First-principles data

* La6P3As2Bi (C2/m): r2SCAN formation energy -1.73 eV per atom
* MoSn3Te8 (P3m1): LDA (remark: doubtful: it includes the strain energy of another functional's geometry) formation energy 0.00 eV per atom